First-principles data

| Formula | Case | Functional | Remark | Result |
|---|---|---|---|---|
| Y-doped wurtzite AlN with Y on 8.33% of cation sites, confined to alternate (0001) planes | relaxed lattice, Al₄₄Y₄N₄₈ simulation cell | HSE06 hybrid DFT | this method missed its lab check | theoretical bandgap (counting any defect levels) 4.97 eV |
| polar orthorhombic (Pca21) HfO2 with V on 12.5% of the cation sites and N on 6.25% of the anion sites | stress-free, one quasi-random Hf28V4O60N4 cell, lowest unconstrained path found for polarization reversal in 32 formula units | HSE06 on r²SCAN+rVV10 geometries | - | theoretical bandgap (at the transition state) 3.30 eV |
| Pca2₁ Hf₀.₅Zr₀.₅O₂ with 3.12% Ce on the cation sites | σ = 0, single SQS configuration, Zr₁₆Hf₁₅CeO₆₄ | r2SCAN meta-GGA | not checked against measurements | theoretical bandgap (counting any defect levels) 2.37 eV |
| Mg/Zr co-substituted wurtzite-type AlN with cation fractions x_Mg = 12.5% and x_Zr = 12.5% and the dopants fully segregated to every second cation plane normal to [0001] | relaxed lattice, Al₃₆Mg₆Zr₆N₄₈ simulation cell | DFT (PBEsol) | the same calculation in HSE06 missed its lab check | theoretical bandgap (counting any defect levels) 2.30 eV |
| 4-layer stack of InSe in AbbA BccB CbbC BccB stacking | stacking order: bottom → top, anions: uppercase | rev-vdW-DF2 with spin-orbit coupling | not checked against measurements | theoretical bandgap 0.60 eV |
| P21/c HfO₂ with 18.8% of the cations replaced by Er, charge-balanced by O vacancies at 4.69% site concentration | σ = 0, single SQS configuration, Hf₂₆Er₆O₆₁ | r2SCAN meta-GGA | not checked against measurements; 4f levels left out | theoretical bandgap (counting any defect levels) 4.29 eV |
| In-doped rocksalt Al₀.₈₃Sc₀.₁₇N with 2.08% of the cation sites substituted | σ = 0, single SQS configuration, Al₃₉Sc₈InN₄₈ | DFT-LDA | the same calculation in HSE06 missed its lab check | theoretical bandgap (counting any defect levels) 2.09 eV |
| monoclinic (P21/c) ZrO2 with Ce on 6.25% of the cation sites, with the dopants filling adjacent cation planes in turn, normal to the polar phase's b axis | stress-free, Zr30Ce2O64 cell | DFT-LDA | not checked against measurements | theoretical bandgap (counting any defect levels) 2.26 eV |
| wurtzite-structure GaN with 16.7% of its cation sites occupied by Y | (0001) thin film, in-plane biaxial strain +2%, one Ga₄₀Y₈N₄₈ quasirandom supercell, homogeneous ferroelectric switching along the path through the planar h-BN-like configuration | HSE06 on r²SCAN+rVV10 geometries | - | theoretical bandgap (at the transition state) 2.56 eV |
| wurtzite-structure Al₀.₆₇Sc₀.₃₃N with 16.7% of its cation sites occupied by Y | (0001)-oriented film at -2% biaxial strain, single Al₂₄Sc₁₆Y₈N₄₈ special quasirandom structure | DFT-LDA | the same calculation in HSE06 missed its lab check | theoretical bandgap (counting any defect levels) 2.78 eV |
| polar orthorhombic (space group No. 29) Hf₀.₅Zr₀.₅O₂ co-substituted with Al (3.12% of cation sites) and Y (3.12% of cation sites) plus compensating O-site vacancies (1.56% of O sites) | σ = 0, single SQS configuration, Hf₁₅Zr₁₅AlYO₆₃ | r2SCAN meta-GGA | not checked against measurements | theoretical bandgap (counting any defect levels) 4.21 eV |
| zinc blende Al0.75Sc0.25N with In on 16.7% of the cation sites | stress-free, one quasi-random Al28Sc12In8N48 cell | r2SCAN meta-GGA | the same calculation in HSE06 missed its lab check | theoretical bandgap (counting any defect levels) 3.12 eV |